Formula	Space group	System	Method	Result
TaNb2W13	Amm2	-	SG4	density of states within about 0.4 eV of the Fermi level 0.417 states/eV per atom
TiAl3	P63/mmc	neutral He interstitial, 48-atom cell	hybrid DFT (HSE06)	density of states within about 0.4 eV of the Fermi level 0.366 states/eV per atom
V6MnIn	No. 200	neutral vacant vanadium site, 32-atom cell	hybrid DFT (HSE06)	density of states within about 0.4 eV of the Fermi level 0.744 states/eV per atom
MnPd6In	No. 123	neutral palladium antisite on the indium site, 32-atom cell	DFT (r2SCAN)	density of states within about 0.4 eV of the Fermi level 0.807 states/eV per atom; spin polarisation near the Fermi level -14.22 %; net spin moment of the cell 20.82 μB; largest spin moment on one atom 4.276 μB